Computed values

1. C2H10N2O5 (P21212), at 4 GPa: LAK (remark: doubtful) hole mass (harmonic mean over directions) 4.309 m_e
2. SiPd₂ (I4/mmm, tetragonal), [100], [001] shear strain component = +1.12%: PET-OMat-S (machine-learned potential) energy relative to the unstrained cell 0.313 meV/atom, shear stress 0.610 GPa
3. CH₆F₆N₃Sb (R-3m, rhombohedral): r2SCAN+D4 mean electron mass 0.96 electron masses
4. YAgCuSn (F-43m, cubic), cell parameters taken from YAgCuPb: DFT (PBEsol) (remark: doubtful) mean Fermi velocity 8.367 10⁵ m/s